DFT results

Q: What does PET-OMat-S (machine-learned potential) give for TiZrMn$_2$O$_6$ (space group R3, #146) (uniaxial strain ε = +1% along [1$\bar{1}$00])?
A: The total energy per atom referenced to zero strain is 0.679 meV/atom and the uniaxial stress (+ tensile, − compressive) is 1.777 GPa.